Calculated properties

TASK run on missing gallium atom with 2 added H near the interface of amorphous SiO2 on amorphous InGaZnO4, 2.6 Å into the a-InGaZnO4 from interface 1 (remark: one site in one model; a metastable level in HSE06; the glass itself may hold the carrier; includes a wider rearrangement of the stack; an unsure charge correction; the same calculation in HSE06 missed its lab check) finished: E_t − E_v (+4/+3), a-InGaZnO4 = 0.53 eV
r2SCAN run on V_O near the a-Al2O3/a-InGaZnO4 interface, 6.6 Å into the a-InGaZnO4 from interface 2 (remark: one site in one model; a metastable level in HSE06; the glass itself may hold the carrier; includes a wider rearrangement of the stack; the same calculation in HSE06 missed its lab check) finished: E_t − E_v (+1/0), a-InGaZnO4 = 1.40 eV